Simulation summary

With PBEsol, we obtain for N₂PY₂ [I4/mmm] an average volume per atom of 16.5 Å^3/atom.
With AM05, we obtain for Cu₂MnS₄Zr [Fmm2] a net spin moment of 0.00 μB per atom.
Calculations on Cl₆HgMnNa₂ [R3] (spin polarization neglected) with r²SCAN yield a unit-cell parameter a of 6.708 Å, a c lattice constant of 17.30 Å, a mass density of 3.799 g/cc and a mean nearest-neighbor separation of 2.451 Å.
Calculations on CoIrPt2Cu2 [C2/m] with PBEsol yield a formation energy of 0.01 eV atom⁻¹.